PtClBr, isolated sheet, bilayer, parallel stacking, Br over Br by PBE+D3(BJ) => mean distance to the nearest neighbour 2.569 Å, spacing of the two layers' centres 5.052 Å
cubic ZrN by PBE (remark: doubtful) => mean distance to the nearest neighbour 2.298 Å
hcp Mg in P63/mmc by PBEsol (remark: doubtful) => mean distance to the nearest neighbour 3.147 Å, lattice constant c 5.106 Å; vs lab value: a = 3.209, c = 5.21 Å (hcp, 298 K)
LuSc in P-6m2 by PBEsol => mean distance to the nearest neighbour 3.259 Å, lattice constant a 3.377 Å, lattice constant c 5.222 Å, mean distance from Lu to its 12 nearest neighbours 3.318 Å